Calculated properties

r²SCAN with semicore states predicts that an O atom (bonded to 1 In and 2 Ga at 1.82 to 2.23 Å) in low-density a-InGaZnO4 model with ρ = 4.75 g·cm⁻³ (pristine structure from quench run 8) (remark: such values missed their lab check; a learned potential made the glass) has a quadrupole coupling C_Q of ¹⁷O of 5.13 MHz.